Calculated properties

Within RPA@r²SCAN, V₂W₂BC₃ [Cm] (remark: doubtful: the cell and its end members may not have kept one structure) is found to have a ΔH_mix relative to VWB₂ (Amm2) and VWC₂ (Amm2) of 357.8 meV per atom.